We ran r2SCAN+U on Pt₂CoO₆ [P-31m] (at T = 300 K) and found that its frequency ω at which the normalized cumulative κL reaches 50% is 90 1/cm and its frequency ω at which the normalized cumulative κL reaches 90% is 181 1/cm.
When Cr₂CoSeS₃ [Imm2] (at T = 600 K) is calculated with r2SCAN meta-GGA, the frequency ω at which the normalized cumulative κL reaches 50% is 55 1/cm and the frequency ω at which the normalized cumulative κL reaches 90% is 108 1/cm.
When anticotunnite Mg₂Si (at T = 300 K) is calculated with r2SCAN meta-GGA, the frequency ω at which the normalized cumulative κL reaches 50% is 81 1/cm and the frequency ω at which the normalized cumulative κL reaches 90% is 210 1/cm.
We ran r2SCAN meta-GGA on MnB4 [Pnnm] (at 300 K) and found that its frequency ω at which the normalized cumulative κL reaches 50% is 163 1/cm and its frequency ω at which the normalized cumulative κL reaches 90% is 325 1/cm.
When MgSr₃Ge₂ [Ibam] (at T = 300 K) is calculated with r2SCAN meta-GGA, the frequency ω at which the normalized cumulative κL reaches 50% is 36 1/cm and the frequency ω at which the normalized cumulative κL reaches 90% is 115 1/cm.
We ran r2SCAN meta-GGA on Sr3GeO5 [P4/ncc] (at 600 K) and found that its frequency ω at which the normalized cumulative κL reaches 50% is 54 1/cm and its frequency ω at which the normalized cumulative κL reaches 90% is 175 1/cm.
We ran r2SCAN meta-GGA on Cu₃CaO₄ [Cmmm] (at T = 300 K) and found that its frequency ω at which the normalized cumulative κL reaches 50% is 87 1/cm and its frequency ω at which the normalized cumulative κL reaches 90% is 247 1/cm.
When K2MgZr2Se6 [C2/m] (at 300 K) is calculated with r2SCAN+rVV10, the frequency ω at which the normalized cumulative κL reaches 50% is 41 1/cm and the frequency ω at which the normalized cumulative κL reaches 90% is 124 1/cm.
When Fr2Ti2O5 [C2/m] (at 600 K) is calculated with r2SCAN+U, the frequency ω at which the normalized cumulative κL reaches 50% is 63 1/cm and the frequency ω at which the normalized cumulative κL reaches 90% is 541 1/cm.
When LaPS [Pnma] (at 600 K) is calculated with r2SCAN meta-GGA, the frequency ω at which the normalized cumulative κL reaches 50% is 58 1/cm and the frequency ω at which the normalized cumulative κL reaches 90% is 140 1/cm.
We ran r2SCAN+rVV10 on GaIn₂As₃ [I-4m2] (at T = 300 K) and found that its frequency ω at which the normalized cumulative κL reaches 50% is 38 1/cm and its frequency ω at which the normalized cumulative κL reaches 90% is 97 1/cm.
We ran r2SCAN meta-GGA on Ca2NF [Fd-3m] (at 300 K) and found that its frequency ω at which the normalized cumulative κL reaches 50% is 59 1/cm and its frequency ω at which the normalized cumulative κL reaches 90% is 280 1/cm.
We ran r2SCAN+U on MnMgSbO₆ [P-31c] (at T = 300 K) and found that its frequency ω at which the normalized cumulative κL reaches 50% is 77 1/cm and its frequency ω at which the normalized cumulative κL reaches 90% is 165 1/cm.
We ran r2SCAN meta-GGA on WPtSrO₆ [P312] (at T = 300 K) and found that its frequency ω at which the normalized cumulative κL reaches 50% is 53 1/cm and its frequency ω at which the normalized cumulative κL reaches 90% is 127 1/cm.
We ran r2SCAN meta-GGA on SrGe₂O₅ [P-1] (at T = 600 K) and found that its frequency ω at which the normalized cumulative κL reaches 50% is 68 1/cm and its frequency ω at which the normalized cumulative κL reaches 90% is 319 1/cm.
When LaDy3S6 [P21/m] (at 600 K) is calculated with r2SCAN meta-GGA, the frequency ω at which the normalized cumulative κL reaches 50% is 42 1/cm and the frequency ω at which the normalized cumulative κL reaches 90% is 103 1/cm.
When Ga₂Cu₂Te₃S [C2] (at T = 300 K) is calculated with r2SCAN+rVV10, the frequency ω at which the normalized cumulative κL reaches 50% is 38 1/cm and the frequency ω at which the normalized cumulative κL reaches 90% is 71 1/cm.
When P₂Se [P2₁/m] (at T = 300 K) is calculated with r2SCAN+rVV10, the frequency ω at which the normalized cumulative κL reaches 50% is 62 1/cm and the frequency ω at which the normalized cumulative κL reaches 90% is 191 1/cm.
We ran r2SCAN meta-GGA on triclinic WO3 [P-1] (at 300 K) and found that its frequency ω at which the normalized cumulative κL reaches 50% is 83 1/cm and its frequency ω at which the normalized cumulative κL reaches 90% is 298 1/cm.
When NiO [Fm-3m] (at 600 K) is calculated with r2SCAN+U, the frequency ω at which the normalized cumulative κL reaches 50% is 91 1/cm and the frequency ω at which the normalized cumulative κL reaches 90% is 250 1/cm.
We ran r2SCAN+rVV10 on AlSe [P6₃mc] (at T = 300 K) and found that its frequency ω at which the normalized cumulative κL reaches 50% is 67 1/cm and its frequency ω at which the normalized cumulative κL reaches 90% is 111 1/cm.
When ZnMnTi2O6 [R3] (at 600 K) is calculated with r2SCAN+U, the frequency ω at which the normalized cumulative κL reaches 50% is 70 1/cm and the frequency ω at which the normalized cumulative κL reaches 90% is 275 1/cm.
When Zn₂La₂SbAsO₂ [P4mm] (at T = 600 K) is calculated with r2SCAN meta-GGA, the frequency ω at which the normalized cumulative κL reaches 50% is 51 1/cm and the frequency ω at which the normalized cumulative κL reaches 90% is 327 1/cm.
We ran r2SCAN+U on VIn₂MgO₆ [P1] (at T = 300 K) and found that its frequency ω at which the normalized cumulative κL reaches 50% is 59 1/cm and its frequency ω at which the normalized cumulative κL reaches 90% is 116 1/cm.
When AlNa₃H₆ [P2₁/c] (at T = 300 K) is calculated with r2SCAN meta-GGA, the frequency ω at which the normalized cumulative κL reaches 50% is 66 1/cm and the frequency ω at which the normalized cumulative κL reaches 90% is 177 1/cm.
When FeBa₂SbO₆ [Fm-3m] (at T = 600 K) is calculated with r2SCAN+U, the frequency ω at which the normalized cumulative κL reaches 50% is 78 1/cm and the frequency ω at which the normalized cumulative κL reaches 90% is 259 1/cm.
When Er₂S₃ [Pnma] (at T = 300 K) is calculated with r2SCAN meta-GGA, the frequency ω at which the normalized cumulative κL reaches 50% is 50 1/cm and the frequency ω at which the normalized cumulative κL reaches 90% is 115 1/cm.
When BaMgB2O5 [P21/c] (at 600 K) is calculated with r2SCAN meta-GGA, the frequency ω at which the normalized cumulative κL reaches 50% is 49 1/cm and the frequency ω at which the normalized cumulative κL reaches 90% is 274 1/cm.
We ran r2SCAN meta-GGA on SmB3O6 [C2/c] (at 300 K) and found that its frequency ω at which the normalized cumulative κL reaches 50% is 90 1/cm and its frequency ω at which the normalized cumulative κL reaches 90% is 637 1/cm.
When MgBiIO₆ [P312] (at T = 300 K) is calculated with r2SCAN meta-GGA, the frequency ω at which the normalized cumulative κL reaches 50% is 61 1/cm and the frequency ω at which the normalized cumulative κL reaches 90% is 342 1/cm.
We ran r2SCAN meta-GGA on GeSe₂O₆ [P2₁/c] (at T = 300 K) and found that its frequency ω at which the normalized cumulative κL reaches 50% is 53 1/cm and its frequency ω at which the normalized cumulative κL reaches 90% is 136 1/cm.
When RbCr5S8 [C2/m] (at 300 K) is calculated with r2SCAN meta-GGA, the frequency ω at which the normalized cumulative κL reaches 50% is 98 1/cm and the frequency ω at which the normalized cumulative κL reaches 90% is 199 1/cm.